We ran rVV10 on the (110) surface of ZrRuRhGa (F-43m) (11.0 Å film) and found that its density of states N(E) averaged over approximately EF ± 0.2 eV is 0.510 states/eV per atom.
When a substitutional arsenic impurity at the mercury site in cinnabar (HgS) (P3₂21, no. 154) (16.7% As) is calculated with EV93, the calculated energy gap between occupied and unoccupied states is 0.000 eV.